Simulation summary

DFT-LDA predicts that a Ta₂CN(112̄0) slab [P3m1, #156] (d_slab = 4.8 Å) has a WF of 4.12 eV.